Simulation summary

an adlayer of atomic F on Si-terminated C54-TiSi2(111), 1.36 nm² cell | rev-vdW-DF2 (remark: the surface itself rearranges) | work function (4.4 per nm²): 5.33 eV | mean Bader charge per adsorbate (4.4 per nm²): -0.86 e | work function (6.6 per nm²): 5.72 eV | mean Bader charge per adsorbate (6.6 per nm²): -0.86 e | work function (8.8 per nm²): 5.86 eV | mean Bader charge per adsorbate (8.8 per nm²): -0.86 e